DFT results

derived from the RPA on a second structure type (on r2SCAN's orbitals) run on ZrAuIn (F-43m), type: ZrBeSi finished: absolute RPA energy difference relative to the ZrBeSi-type structure = 37 meV per atom
derived from the RPA on a second structure type (on r2SCAN's orbitals) run on cubic YNiSb (F-43m) finished: absolute RPA energy difference relative to the ZrBeSi-type structure = 95 meV per atom